First-principles data

- Ti-V compound TiV5 (space group C2/m, No. 12), (31-1) slab: PBEsol work function φ 3.91 eV
- orthorhombic CrVO4 (space group Cmcm): r2SCAN+U net magnetization 0.00 μB/atom
- strontium calcium phosphide SrCa2P2 (space group P-3m1, No. 164): r2SCAN+rVV10 net magnetization 0.00 μB/atom
- Ni-Ir compound Ni5Ir3 (space group Cmmm, No. 65): PBEsol shear modulus μ 132 GPa, Young's modulus E 343 GPa
- yttrium indium oxide YInO3 (space group P63cm, No. 185): G₀W₀@r2SCAN smallest direct quasiparticle gap from G0W0 on top of r2SCAN 4.33 eV, E_g,dir − E_g (G0W0 on r2SCAN) 0.34 eV
- magnesium iron hydride Mg2FeH6 (space group Fm-3m, No. 225), (111) slab, ISPIN = 1: r2SCAN ionization potential (IP) 4.41 eV
- vanadium oxide VO (space group Pmmn, No. 59), (010) slab: r2SCAN surface formation energy 1.41 J/m²
- Fe-Co-Ni compound FeCo4Ni4 (space group I4/mmm, No. 139): r2SCAN formation energy per atom -0.02 eV per atom
- Ta-Mn-Fe-Al compound Ta3Mn7FeAl (space group P3m1, No. 156): r2SCAN shear modulus μ 96 GPa, Young's modulus E 225 GPa
- Ho4NiRh3 (space group Pmmm): r2SCAN atomic volume 19.1 Å3/atom
- V2Si4O11 (space group P-1, No. 2): HSE06 net magnetization 0.24 μB/atom
- Zn2PN3 (space group Cmc21): r2SCAN+rVV10 shear modulus μ 104 GPa, Young's modulus E 266 GPa
- CsLiSO3·2H2O (space group Cm), (110) surface: r2SCAN surface formation energy 0.33 J/m²
- cesium magnesium arsenide CsMgAs (space group P4/nmm, No. 129): r2SCAN+rVV10 atomic volume 30.2 Å3/atom
- LaCr2Si2C (space group P4/mmm, No. 123): r2SCAN net magnetization 0.00 μB/atom
- magnesium vanadium oxide MgV2O5 (space group Cmcm, No. 63): spin-polarised G₀W₀@HSE06 (with r2SCAN+U's spin-orbit coupling added) exchange splitting of the conduction band minimum from G0W0 on top of HSE06 including spin-orbit coupling 0.00 eV, G0W0(HSE06) quasiparticle gap including SOC 4.74 eV, offset of the lowest unoccupied d level above the conduction band edge from HSE06-based G₀W₀ including spin-orbit coupling 0.00 eV
- η-Mn3N2: PBEsol+DMFT at 600 K smaller of the magnetic-ion shares of the valence and conduction band edge states in DMFT, taken as 0 when no gap exists or a wide band sets it 0.00 %, DMFT average long-lived local moment per Mn atom 4.14 μB
- P4S9 (space group P21/m, No. 11), ISPIN = 1: r2SCAN+D4 ρ 1.92 g cm⁻³; vs measured: P4S9 (phase not stated): density 2.08 g/cm³
- RbAl(SO4)2 (space group P-3, No. 147): diffusion Monte Carlo on cohesion (with LDA's fixed nodes) cohesive energy E_coh from diffusion quantum Monte Carlo 4.78 eV per atom
- Mg-Ga compound MgGa (space group I41/a, No. 88), (310) slab: r2SCAN surface formation energy 0.70 J/m²
- Y2AuS (space group Cmcm): r2SCAN formation energy per atom -1.60 eV per atom
- Ga2SiTe (space group P-4m2, No. 115): HSE06 modulus of elasticity (HSE06) 89 GPa, shear modulus μ 35.9 GPa, K_HSE06 57 GPa, Poisson ratio of the polycrystal 0.241
- scheelite-type CaMoO4: G₀W₀@r2SCAN theoretical difference between the direct and fundamental G0W0 band gaps without excitonic effects 0.00 eV
- columbite-type NiV2O6: HSE06 formation energy per atom -2.15 eV per atom